Q: What does r²SCAN give for CaY₂S₄ (#62)?
A: The conduction-band density of states effective mass is 0.70 m0, the DOS effective mass md* for holes is 1.63 m0, the minimum energy separation to the next conduction band for states near the CBM is 0.20 eV, the lightest principal electron mass is 0.33 m0, the electron effective mass in the heaviest direction is 1.33 m0 and the energy of the lowest opposite-spin conduction state above the conduction band minimum is 0.00 eV.

Q: What does r²SCAN+rVV10 give for MgCdZn₂S₄ (#121)?
A: The conduction-band density of states effective mass is 0.22 m0, the DOS effective mass md* for holes is 2.33 m0, the minimum energy separation to the next conduction band for states near the CBM is 1.16 eV, the lightest principal electron mass is 0.22 m0, the electron effective mass in the heaviest direction is 0.23 m0 and the energy of the lowest opposite-spin conduction state above the conduction band minimum is 0.00 eV.

Task: estimate the r²SCAN+rVV10 result for Ga₃SiCN₃ (#31).
Answer: conduction-band density of states effective mass 0.27 m0, DOS effective mass md* for holes 1.75 m0, minimum energy separation to the next conduction band for states near the CBM 1.59 eV, lightest principal electron mass 0.27 m0, electron effective mass in the heaviest direction 0.30 m0 and energy of the lowest opposite-spin conduction state above the conduction band minimum 0.00 eV

Q: What does r²SCAN+rVV10 give for Sc₂Ti₂O₇ (#82)?
A: The conduction-band density of states effective mass is 8.07 m0, the DOS effective mass md* for holes is 2.35 m0, the minimum energy separation to the next conduction band for states near the CBM is 0.04 eV, the lightest principal electron mass is 3.34 m0, the electron effective mass in the heaviest direction is 22.14 m0 and the energy of the lowest opposite-spin conduction state above the conduction band minimum is 0.00 eV.

Task: estimate the r²SCAN+rVV10 result for CuMgInTe3 (C2221).
Answer: conduction-band density of states effective mass 0.12 m0, DOS effective mass md* for holes 1.69 m0, minimum energy separation to the next conduction band for states near the CBM 0.40 eV, lightest principal electron mass 0.12 m0, electron effective mass in the heaviest direction 0.16 m0 and energy of the lowest opposite-spin conduction state above the conduction band minimum 0.00 eV

Q: What does r²SCAN+rVV10 give for SrHf(BO₃)₂ (#148)?
A: The conduction-band density of states effective mass is 1.62 m0, the DOS effective mass md* for holes is 4.49 m0, the minimum energy separation to the next conduction band for states near the CBM is 0.44 eV, the lightest principal electron mass is 1.26 m0, the electron effective mass in the heaviest direction is 2.32 m0 and the energy of the lowest opposite-spin conduction state above the conduction band minimum is 0.00 eV.

Q: What does r²SCAN+rVV10 give for wolframite InTaO4 (P2/c)?
A: The conduction-band density of states effective mass is 2.02 m0, the DOS effective mass md* for holes is 4.19 m0, the minimum energy separation to the next conduction band for states near the CBM is 0.12 eV, the lightest principal electron mass is 0.72 m0, the electron effective mass in the heaviest direction is 2.64 m0 and the energy of the lowest opposite-spin conduction state above the conduction band minimum is 0.00 eV.

Task: estimate the r²SCAN result for Au₂SiO₃ (#19).
Answer: conduction-band density of states effective mass 3.37 m0, DOS effective mass md* for holes 2.36 m0, minimum energy separation to the next conduction band for states near the CBM 0.00 eV, lightest principal electron mass 0.73 m0, electron effective mass in the heaviest direction 5.13 m0 and energy of the lowest opposite-spin conduction state above the conduction band minimum 0.00 eV

Task: estimate the r²SCAN+rVV10, without spin-orbit coupling, at 300 K result for TmP5 (P21/m).
Answer: conduction-band density of states effective mass 0.70 m0 and DOS effective mass md* for holes 0.71 m0

Q: What does r²SCAN give for Ge3TeS2 (P3m1)?
A: The conduction-band density of states effective mass is 0.85 m0, the DOS effective mass md* for holes is 1.16 m0, the averaged hole mass from the r2SCAN meta-GGA is 0.31 m0, the minimum energy separation to the next conduction band for states near the CBM is 0.43 eV, the lightest principal electron mass is 0.13 m0 and the electron effective mass in the heaviest direction is 0.34 m0.

Q: What does r²SCAN+rVV10, without spin-orbit coupling, at 300 K give for Y₃BiS₆ (#11)?
A: The conduction-band density of states effective mass is 2.24 m0 and the DOS effective mass md* for holes is 1.92 m0.

Q: What does r²SCAN+U, without spin-orbit coupling, at 300 K give for NiSiO₃ (#15)?
A: The conduction-band density of states effective mass is 18.81 m0 and the DOS effective mass md* for holes is 4.27 m0.